RbScO2 (space group P63/mmc, #194), -2% strain applied along the [1-100] axis by MS0 => E_strained − E_unstrained 4.164 meV per atom, σ (uniaxial, tension positive) -4.085 GPa
dicadmium stannate (space group C2/m, #12) by EV93 (remark: doubtful) => direction-averaged optical dielectric constant 4.840, n∞ (orientational average) 2.200
BeZn3S4 (space group P-43m, #215), -0.8% strain applied along the [001] axis by DFT-LDA => atomic volume 17.3 Å³/atom
ordered Mg0.2Zn0.8S0.2Se0.8 (space group I-4m2, #119), +2% strain applied along the [001] axis by vdW-DF3-opt2 => E_strained − E_unstrained 1.117 meV per atom, σ (uniaxial, tension positive) 0.927 GPa
MgZr3 (space group Fmmm, #69) by vdW-DF2 => atomic volume 23.5 Å³/atom
Ba2ZnSeO6 (space group Fm-3m, #225), +1.2% (001) biaxial strain by vdW-DF3-opt1 => E_strained − E_unstrained 1.041 meV per atom, average in-plane stress (σxx + σyy)/2 (tensile > 0) 1.169 GPa
Heusler Co2MnSb by r2SCAN meta-GGA => calculated band-gap energy 0.00 eV
MgV2Te4 (space group C2/m, #12) by PBEsol+SOC => largest atomic spin magnetic moment 2.002 μ_B, largest single-atom μ_orb (magnitude) 0.009 μ_B
Ti6AgGe (space group P-6m2, #187) by PET-OMat-S (machine-learned potential) => atomic volume 16.7 Å³/atom
NbNiCuIn (space group F-43m) by DFT (PBEsol) => lowest optical phonon frequency at Γ (imaginary shown as negative) 136.1 cm^-1
CuNiBi2In8 (space group I4/mmm, #139) by WC => enthalpy of formation 0.06 eV/atom
Y3NiCu2Al3 (space group P-62m, #189) by r2SCAN meta-GGA => enthalpy of formation -0.54 eV/atom
RbBa2O6At (space group R-3, #148) by BEEF-vdW => lowest optical phonon frequency at Γ (imaginary shown as negative) 66.21 cm^-1
RbCs2TeH (space group P4/mmm, #123) by DFT (PBEsol) => CBM effective mass 0.41 m₀
Ce2NBi (space group P4/nmm, #129) by r²SCAN+SOC => DOS near EF (about ±0.2 eV) 1.393 states/eV per atom, largest atomic spin magnetic moment 0.915 μ_B, largest single-atom μ_orb (magnitude) 0.224 μ_B
barium hexafluoroiridate(IV) (space group R-3m, #166) by r2SCAN meta-GGA => enthalpy of formation -2.70 eV/atom